When the aqueous cleavage of the Si-H bond of Si(SiH3)3-H (a cluster model of silicon) by HF2⁻ (1 further explicit water, etchant at 1 mol/L, associative path) is calculated with ωB97M-V/SMD//B3LYP-D4 (remark: this method missed its lab check; no saddle was found, so a constrained structure stands in for it; with so few waters the separated reactants lie too high, so the etchant seems too reactive), the Gibbs free energy ΔG at 25 °C of the second transition state, in which the Si–H bond breaks and hydrogen is transferred, referenced to infinitely separated reactants is 89.4 kJ mol⁻¹.
We ran ωB97M-V/C-PCM//B3LYP-D4 on the aqueous AlCl₂(H₂O)-AsH₂ + OH⁻ reaction (Al–As cleavage, AlAs cluster model) (3 further explicit waters, etchant at 1 mol/L, hydrolysis) (remark: this method missed its lab check; in ωB97M-V/SMD it lies below a neighboring minimum, so is no barrier from that side; includes the metal's uptake of water; the metal may hold too few waters) and found that its G(TS2) − G(separated reactants) for H transfer at 25 °C is -95.7 kJ mol⁻¹.